Simulation summary

| compound | symmetry | theory | result |
|---|---|---|---|
| strontium indium plutonium sulfide (Sr₂InPuS₅) | Cmc2₁ | r2SCAN+rVV10 | μ_Pu 4.69 Bohr magnetons |
| intermetallic La₅Al₂Sn₅ | C2/m | DFT-r2SCAN | Bader volume averaged over La sites 25.8 Å3; Bader volume averaged over Al sites 18.5 Å3; Bader volume averaged over Sn sites 38.3 Å3 |
| thallium rhodium neptunium sulfide (TlRhNpS₃) | P2₁/m | r2SCAN+rVV10 | net spin moment 0.00 μB/atom |
| Rb3Ac3PuS8 | R-3m | r2SCAN+rVV10 | magnitude of the Pu spin magnetic moment with spin-orbit coupling 3.82 Bohr magnetons; net spin magnetic moment including spin–orbit interaction 3.85 μB per formula unit |